Simulation summary

Q: What does PBEsol give for Mg1 Pb2 S1 Se2 in P-3m1, No. 164?
A: The hole effective mass (harmonic mean over directions) is 0.163 mₑ, the modulus of rigidity (Hill average) is 30.12 GPa, the Hill Young's modulus EH is 77.30 GPa, the elastic stiffness coefficient c11 is 93.76 GPa and the elastic stiffness coefficient c12 is 37.37 GPa.

Task: estimate the PBEsol result for Al1 Cd2 Na1 Se4 in I-4, No. 82 (under an applied pressure of 2 GPa).
Answer: computed minimum vertical band gap 1.481 eV